DFT results

one Ca atom on free-standing monolayer 1H-MoS2 with one Mo vacancy
functional: RPBE on r²SCAN+rVV10 geometries
remark: not checked against measurements; assumes that the spin changes freely; leaving the opening costs more
barrier to cross the sheet from its most stable binding site: 1.47 eV

layered hexagonal phase of Ga$_{0.75}$Sc$_{0.25}$N with an aluminum cation fraction of 25%, constrained to stay flat, zero stress, one Ga$_{24}$Sc$_{12}$Al$_{12}$N$_{48}$ special quasirandom structure (SQS)
functional: HSE06 on r²SCAN+rVV10 geometries
remark: not checked against measurements
valence band edge relative to the wurtzite VBM, with levels aligned at the anions: 0.98 eV
conduction-band offset relative to the wurtzite phase, aligned at the anions: 0.00 eV

pair of neutral Ti and Sr atoms in vacuum, ΔE = E$_{pair}$ − ΣE_atom, lowest electronic state identified
functional: scalar-relativistic Hartree-Fock
remark: not checked against measurements
interaction energy ΔE$_{int}$ at 0.25 Å: 8871.1 eV
interaction energy ΔE$_{int}$ at 0.3 Å: 5844.8 eV
interaction energy ΔE$_{int}$ at 0.35 Å: 4051.0 eV
interaction energy ΔE$_{int}$ at 0.4 Å: 2776.3 eV
interaction energy ΔE$_{int}$ at 0.45 Å: 1969.2 eV
interaction energy ΔE$_{int}$ at 0.5 Å: 1446.5 eV

peroxide O-O bond arising from self-trapping of holes (net charge +2) in amorphous In-Ga-Zn-O with [In]:[Ga]:[Zn] = 2:1:1, on atoms within a few Å of an O site at the VBM, initial bond lengths O–Zn 1.92, 1.98, 2.09 Å and O–In 2.13 Å
functional: DD-PBE0
remark: a learned potential made the glass; not checked against measurements, and a related check on crystals missed; one site in one model
E$_{CBM}$ - E(0/+2): 1.89 eV
E(0/+2) - E$_{VBM}$: 1.43 eV

[ReO$_{2}$(O$_{2}$)(OH)(H$_{2}$O)] dissolved in water, roughly octahedral, singlet, ligand bound by 2 O; ligand, in any protonation state: peroxide
functional: ωB97M-V/SMD//B3LYP-D4 with 12 explicit outer waters
remark: a species may have a lower form; a species often fell apart among outer waters
total IAO charge on the outer water molecules: 0.21 e

gas-phase dissociative ionization e⁻ + IrCp(CO) → Ir(CO) + Cp⁺ + 2 e⁻
functional: PBE0-D3(BJ)//ωB97X-D3(BJ)
remark: not checked against measurements; a ground state's spin is unsure
thermodynamic threshold energy at 0 K: 11.45 eV

clean Cu(100), ordered monolayer of the phosphonic acid C8H19O3P (R-PO(OH)2 → RPO3* + H2, R = octyl), 5.26 molecules/nm², 2 per cell
functional: BEEF-vdW on rev-vdW-DF2 geometries
remark: this kind of calculation missed its lab check; such changes were mostly too negative
work function change upon coating: 0.57 eV

alpha-quartz SiO2 [P3221], As on Si's site next to B on Si's site, charge -1, spin 1/2, about C1 symmetry, nucleus: Si with 4 O at 1.60 to 1.63 Å, 3.19 Å from the atom with the most spin
functional: HSE06
remark: this charge is never the stable one
net spin within the atom's Voronoi cell: 0.007 electrons
s-projected spin magnetization within the atom's PAW sphere: 0.001 electrons
l = 1 component of the spin population in the atom's PAW sphere: 0.003 electrons
atomic d spin population ρ$_{d}$ (PAW sphere): 0.004 electrons

monoclinic InGaZnO$_{4}$ [#10], Ga monovacancy (VGa), no cation disorder, net spin moment per supercell 1 μB in charge state 0 and 0 μB in charge state -1
functional: r2SCAN
remark: one charge is never the lowest (negative U); the same atoms are lower as another defect; the spin is unsure; this method missed its lab check
E(-1/0) - E$_{VBM}$: 0.82 eV
E$_{CBM}$ - E(-1/0): 0.97 eV

aqueous oxidation of the Si-Si bond of SiH(GeH3)2-SiH3 (a cluster model of SiGe) by peracetic acid, +3 explicit H2O, 1 M etchant, 1-step oxidation
functional: ωB97M-V/SMD//B3LYP-D4
remark: this method missed its lab check
activation free energy at 25 °C (largest rise from the reactants or any earlier minimum): 114.6 kJ mol⁻¹
log10 of the Eyring rate constant per bond (s⁻¹) at 25 °C and 1 M etchant: -7.3
per-bond log_10(k$_{TST}$/L mol⁻¹ s⁻¹) at 25 °C in the dilute limit: -7.3

NH$_{3}$ on amorphous HfO$_{2}$ bearing 6.7 nm⁻² F, molecularly adsorbed at 0.84 per nm²
functional: HSE06-D3//r²SCAN+rVV10
remark: not checked against measurements; one small patch, and a learned potential made the glass; the surface is metastable, as it has a lower form; a bond of the surface opens
ΔE$_{ads}$ (negative means binding): -1.61 eV

Mn at the symmetric Σ5 (310)[001] tilt GB in Mo (bcc), 1.27 solutes per nm² of boundary
functional: PBEsol
remark: the same calculation in r2SCAN missed its lab check
segregation energy at the most stable site, relative to the most stable site in bulk Mo (negative = bound): -0.32 eV